Simulation summary

With PET-OMat-S (machine-learned potential), we obtain for Pt incorporated on the Pd sublattice (4-fold site) in dipalladium silicide [P31m, trigonal] (1 of 18 replaced) a substitutional energy of -0.12 eV.